[DFT-PBEsol] Cu2GaAlO4 [No. 164], neutral copper-site vacancy (V_Cu), supercell of 32 atoms: average outward relaxation of the first-neighbor shell around the defect = 0.044 angstrom, maximum host-atom displacement Δr_max = 0.048 angstrom
[DFT-PBE] tin(IV) sulfide [No. 122], (110) surface, 8.1 Å thick film: calculated E_gap = 1.63 eV; vs experiment: bulk SnS2 (P-3m1): band gap = 2.17 eV
[DFT-PBE] half-Heusler LuAuSn: near-Fermi-level density of states (DOS, window half-width ≈ 0.2 eV) = 0.082 states/eV per atom
[DFT-HSE06] Al2NP [R3m], (11-20) surface, 8.6 Å film: valence band maximum below the vacuum level = 5.44 eV
[WC] Si2GeSn [R3m], neutral Ge interstitial, 52-atom cell, from the pure elements (remark: doubtful: it includes the strain energy of another functional's geometry): formation energy = 2.33 eV
[DFT-r2SCAN] niobium iron antimonide half-Heusler, (110) surface, 12.6 Å thick film (remark: doubtful): mean nearest-neighbour distance = 2.471 angstrom, slab thickness d between the centres of the outermost atoms = 10.85 angstrom, minimum distance between any two atoms = 2.340 angstrom
[vdW-DF-cx] Ga3AsP2 [No. 36], (100) surface, 17.5 Å thick film: valence band maximum below the vacuum level = 5.00 eV
[rigid-ion Morse (force field)] SnSiO4 [No. 4] (remark: doubtful: it relaxed to a cell whose proportions differ from the given one's by over 8%): B0 = 23 GPa
[DFT (LDA)] InGa4As5 [No. 82], (100) surface, 4.6 Å thick film (remark: doubtful: it includes the strain energy of another functional's geometry): surface energy γ = 1.16 J/m2
[TPSS] α-sodium molybdate, neutral molybdenum-site vacancy (V_Mo), supercell of 28 atoms: calculated widest gap in the density of states around EF = 1.987 eV, calculated energy separation between the highest filled and lowest empty states = 1.987 eV; vs experiment: undoped Na2MoO4 (Fd-3m): optical gap = 4.57 eV (absorption edge from [F(R)hv]^2 plot, UV-Vis diffuse reflectance)
[SCAN] Hf3Zr2S5Te5 [No. 156]: near-Fermi-level density of states (DOS, window half-width ≈ 0.4 eV) = 0.208 states/eV per atom
[DFT-PBE] RuAl2 [No. 139]: lattice parameter a = 3.150 angstrom, lattice parameter c = 8.468 angstrom
[revTPSS] demicheleite-(Br) (BiSBr) [Pnma], Pb substituting for Bi, 12.5% Pb (remark: doubtful): total spin magnetic moment of the cell = 0.002 μ_B, maximum local spin moment = 0.000 μ_B
[rev-vdW-DF2] GeSi7C4 [P3m1], neutral Si vacancy (site 3 of 7), 36-atom cell: near-Fermi-level density of states (DOS, window half-width ≈ 0.4 eV) = 0.179 states/eV per atom
[EAM (force field)] PtAg [P-6m2], (11-20) surface, 8.4 Å film: surface energy γ = 1.80 J/m2
[DFT-PBE] BaFe2S4 [No. 87], (100) surface, 3.6 Å thick film (remark: doubtful): WF = 4.29 eV
[DFT-r2SCAN] SrPtAs [No. 194], neutral strontium-site vacancy (V_Sr), 24-atom simulation cell, with respect to the elemental phases: formation energy = 4.51 eV
[DFT-r2SCAN] ScBAs2 [No. 8], neutral scandium-site vacancy (V_Sc) (12-fold site), 36-atom simulation cell, with respect to the elemental phases (remark: doubtful: it includes the strain energy of another functional's geometry): formation energy = 3.75 eV
[revPBE] face-centered cubic titanium, (001) surface, 18.3 Å thick film: surface energy γ = 1.52 J/m2; vs experiment: Ti (phase not stated): mean surface energy = 1.69 J/m² (at melting point)
[rev-vdW-DF2] CdI2-type nickel dioxide, isolated sheet, 1 layer thick: energy of cleavage = 0.30 J/m2
[DFT-HSE06] Zn2SO [P4/mmm], (110) surface, 9.5 Å film: calculated E_gap = 1.92 eV; vs experiment: ZnO0.5S0.5 (alloy): band gap = 2.6 eV (films by pulsed laser deposition and ALD)
[PBE+D3] In2AlGaZn2O8 [No. 160]: effective mass of electrons = 0.22 m_0
[DFT-PBE] WReO6 [No. 123], neutral tungsten on the rhenium site (W_Re), supercell of 32 atoms: near-Fermi-level density of states (DOS, window half-width ≈ 0.4 eV) = 0.136 states/eV per atom
[DFT-PBE] CsCl-type ruthenium monosilicide, neutral silicon on the ruthenium site (Si_Ru), supercell of 32 atoms (remark: doubtful): near-Fermi-level density of states (DOS, window half-width ≈ 0.4 eV) = 0.267 states/eV per atom
[DFT-PBEsol] Ge3Si3N8 [Imm2], neutral N vacancy (site 2 of 4), 28-atom cell, from the pure elements (remark: doubtful: it includes the strain energy of another functional's geometry): formation energy = 3.27 eV
[DFT-HSE06] Cr2TiS4 [No. 12]: magnetization M = 0.86 μ_B/atom
[DFT-PBE] tungsten digermanide [No. 139], (110) surface, 11.7 Å thick film: WF = 4.32 eV
[PBE+D3(BJ)] SnPtS3Se [Pm], sheet, 1 layer: mean nearest-neighbour distance = 2.445 angstrom, thickness d from the bottommost to the topmost atom = 2.838 angstrom, lattice parameter a = 3.646 angstrom, unit-cell edge length b = 6.299 angstrom
[DFT-PBEsol] Nb2SC MAX phase [P63/mmc], B substituting for C, 1 in 8: ΔE_sub = -0.26 eV
[DFT-PBE] KGdOSe [No. 160], (11-20) surface, 5.8 Å thick film: magnetization M = 1.75 μ_B/atom
[DFT-PBEsol] dicesium trisulfide [No. 36], (100) surface, 15.1 Å thick film: mean nearest-neighbour distance = 2.598 angstrom, slab thickness d between the centres of the outermost atoms = 14.38 angstrom, minimum distance between any two atoms = 2.062 angstrom
[DFT-PBE] Ga2AlAsSb2 [No. 8], neutral arsenic on the antimony site (As_Sb) (site 1 of 4), supercell of 36 atoms: average outward relaxation of the first-neighbor shell around the defect = -0.127 angstrom, maximum host-atom displacement Δr_max = 0.154 angstrom